When TaO2I (space group Cmcm) is calculated with optB86b-vdW, the calculated least direct gap is 0.95 eV.